Calculated properties

cubic perovskite BaZrO$_3$, hydrogen-for-oxygen substitution, 1 out of 24 by HSE06 (remark: doubtful) → total spin magnetic moment of the cell 0.250 μB, maximum local spin moment 0.037 μB
HfGeO$_4$ (I4$_1$/amd), neutral interstitial hydrogen, 36-atom host supercell by TM → total spin magnetic moment of the cell 1 μB, maximum local spin moment 0.280 μB
NaBaIrH$_6$ (F-43m), titanium-for-iridium substitution, 1 out of 4 by PBEsol+SOC → total spin magnetic moment of the cell 1 μB, maximum local spin moment 0.737 μB, largest magnitude of the atomic orbital moment μ$_L$ 0.028 μB
NaZnAsO$_4$ (I-4), antimony-for-zinc substitution, 1 out of 5 by PBEsol → total spin magnetic moment of the cell 1 μB, maximum local spin moment 0.205 μB
CsRbAuP (P2$_1$/m), neutral interstitial hydrogen, 32-atom host supercell by r²SCAN (remark: doubtful) → total spin magnetic moment of the cell 0.500 μB, maximum local spin moment 0.020 μB
In$_3$Al$_3$B$_2$N$_8$ (Cmm2), neutral aluminum vacancy (site 2 of 2), 32-atom host supercell by r²SCAN → total spin magnetic moment of the cell 3 μB, maximum local spin moment 0.448 μB
Ga$_2$Al$_2$PAs$_3$ (Pmm2), neutral arsenic vacancy (site 2 of 2), 32-atom host supercell by PBEsol (remark: doubtful) → total spin magnetic moment of the cell 0.314 μB, maximum local spin moment 0.034 μB
MnB2SnO6 (R-3), Ni substituting for B, 1 in 8 by PBEsol → total spin magnetic moment of the cell 21 μB, maximum local spin moment 4.304 μB
tiemannite (HgSe), cobalt-for-mercury substitution, 1 out of 27 by r²SCAN (remark: doubtful: the moment doesn't fit the electron count, so bands are partly filled on this k-mesh) → total spin magnetic moment of the cell 2.75 μB, maximum local spin moment 2.407 μB
RbGeFBr$_2$ (P2$_1$/m), indium-for-germanium substitution, 1 out of 6 by r2SCAN+D3(BJ)-ATM → total spin magnetic moment of the cell 1 μB, maximum local spin moment 0.135 μB
monoclinic In$_2$Ge$_2$O$_7$, ruthenium-for-indium substitution, 1 out of 6 by r²SCAN → total spin magnetic moment of the cell 1 μB, maximum local spin moment 0.722 μB
H2MnP2O7 (C2/c), Au substituting for Mn, 1 in 4 by PBEsol → total spin magnetic moment of the cell 14 μB, maximum local spin moment 4.118 μB